## SnCdSCl₂ [Cmcm, No. 63]
rev-vdW-DF2 results
electron effective mass: 0.45 electron masses